Calculated properties

At the r2SCAN+rVV10 with HSE06 band edges level, cubic gallium phosphide (110) on a tetragonal Ga₂AsP (100) [zincblende (110)] substrate shows a band offset VBM(GaP) − VBM(Ga₂AsP) of -0.371 eV and a band offset CBM(GaP) − CBM(Ga₂AsP) of 0.0815 eV. According to r2SCAN+rVV10, a film of cubic calcium fluoride (110) on cubic gallium arsenide (110) has a W_sep of 0.753 J/m², a minimum distance across the interface d_min of 2.03 Å and an interfacial dipole of -2.03 eV. According to r2SCAN+rVV10, a film of rutile iridium oxide (100) on trirutile magnesium antimonate (100) has a minimum distance across the interface d_min of 1.99 Å and an interfacial dipole of -0.445 eV. At the r2SCAN+rVV10 with HSE06 band edges level, orthorhombic dicobalt silicide (100) on a cubic calcium telluride (100) substrate (remark: this method failed a lab check: a barrier's change between two metals on one substrate) shows a φBn of 0.615 eV and a φBp of 1.41 eV.